First-principles data

crystal & space group & method & result \\
\hline
Sn$_2$CGe & R3m, #160 & PBEsol & average DOS within approximately ±0.2 eV of the Fermi level 0.165 states/eV per atom; polycrystalline shear modulus in the Voigt-Reuss-Hill approximation 36.77 GPa; aggregate Young's modulus Y (VRH) 94.42 GPa; elastic tensor component C$_{11}$ 118.9 GPa; elastic tensor component C$_{12}$ 44.17 GPa; elastic tensor component C$_{13}$ 44.10 GPa \\
TiNb$_3$Mo$_2$C$_3$ & P3m1, #156 & MACE-MPA-0 (machine-learned potential) & lowest optical-branch frequency at the BZ center (negative for an imaginary mode) 44.63 cm^-1 \\